First-principles data

Formula, Symmetry, Functional, E_exfol [meV/Å^2], per-atom exfoliation energy [meV per atom], Density of states D(E_F) of the free-standing layer [per eV per atom], Monolayer work function [eV], Layer thickness between outermost atomic planes [Å]
BaCoGa, "P4/nmm, #129", r²SCAN+rVV10, 30.5, 95, 0.65, 2.29, 4.94